First-principles data

With r²SCAN+rVV10, we obtain for ordered TiNiSi0.5Ge0.5 (#115) (remark: doubtful: it includes the strain energy of another functional's geometry) a ΔE_mix vs. F-43m TiNiSi and F-43m TiNiGe of -0.350 meV/atom.